{"compound": "ScY2Mg3", "space_group": "P4/mmm, tetragonal", "method": "HSE06", "single-crystal elastic constant C33 [GPa]": 63.79, "single-crystal elastic constant C44 [GPa]": 50.13, "isotropic Poisson ratio (VRH)": 0.238}
{"compound": "Sr2SbBr", "space_group": "I4_1/amd, tetragonal", "method": "PBEsol", "single-crystal elastic constant C33 [GPa]": 41.01, "single-crystal elastic constant C44 [GPa]": 12.01, "isotropic Poisson ratio (VRH)": 0.238, "longitudinal acoustic velocity (polycrystalline average) [km s⁻¹]": 3.372, "transverse sound velocity vt of the polycrystalline aggregate [km s⁻¹]": 1.976, "ΘD (elastic) [K]": 199.5}
{"compound": "Al6CoSr", "space_group": "P4/mmm, tetragonal", "method": "PBEsol", "single-crystal elastic constant C33 [GPa]": 139.3, "single-crystal elastic constant C44 [GPa]": 51.37, "isotropic Poisson ratio (VRH)": 0.238, "longitudinal acoustic velocity (polycrystalline average) [km s⁻¹]": 6.481, "transverse sound velocity vt of the polycrystalline aggregate [km s⁻¹]": 3.799, "ΘD (elastic) [K]": 473.0}
{"compound": "Ga2LaMg", "space_group": "P4/mmm, tetragonal", "method": "optPBE-vdW", "single-crystal elastic constant C33 [GPa]": 90.91, "single-crystal elastic constant C44 [GPa]": 37.59, "isotropic Poisson ratio (VRH)": 0.234, "longitudinal acoustic velocity (polycrystalline average) [km s⁻¹]": 4.173, "transverse sound velocity vt of the polycrystalline aggregate [km s⁻¹]": 2.458, "ΘD (elastic) [K]": 281.7}